Computed values

MnNiSi2 [Cm]; r2SCAN; number of electrons in occupied 3d states per Mn atom: 6.2; Mn 3d-band center vs. E$_F$ (occupied states): -2.09 eV; number of electrons in occupied 3d states per Ni atom: 8.9; Ni 3d-band center vs. E$_F$ (occupied states): -2.84 eV; number of electrons in occupied 3p states per Si atom: 2.9; Si 3p-band center vs. E$_F$ (occupied states): -5.32 eV
InBi (indium bismuthide) [Immm, No. 71]; r²SCAN+rVV10; Bi 6p-band center vs. E$_F$ (occupied states): -2.76 eV
TlAgTcBr$_6$ [P312, No. 149]; r²SCAN+rVV10 shifted to the HSE06 gap; zero-frequency electronic refractive index: 2.29; ε$_∞$: 5.26; real part of the complex refractive index at 589 nm: 2.65; Δn (long-wavelength limit): 0.035; birefringence (λ = 589 nm): 0.148; photon energy at which the direct absorption coefficient reaches 1 μm⁻¹: 1.87 eV
TbIr2Ge2 [P4/nmm], Mössbauer signal from 193Ir nuclei; r2SCAN; site-averaged isomer shift δ$_{IS}$ (rel. to Ir metal): 0.17 mm/s